Within optB86b-vdW, a two-dimensional (2D) nanosheet of ZrSSe is found to have a computed band gap of 0.64 eV.